PET-MAD-S 1.6 (machine-learned potential) predicts that Ba2BN2H (R-3m, #166) (remark: without LO-TO splitting) has a highest zone-center phonon of 1715 cm⁻¹.
DFT-HSE06 gives intermetallic ScRhAu2 (P4/mmm, #123) (+3% axial strain in the [110] direction) a density of states within about 0.2 eV of the Fermi level of 0.104 states/eV per atom, an energy relative to the unstrained cell of 3.826 meV/atom and a uniaxial stress, positive in tension of 2.364 GPa.
DFT-r2SCAN predicts that NaZrPO5 (C2/c, #15) has a volume of 13 Å³ per atom.
revTPSS predicts that Ta2NbCN2 (Cm, #8) (remark: doubtful: it includes the strain energy of another functional's geometry) has a formation energy of -0.9 eV per atom.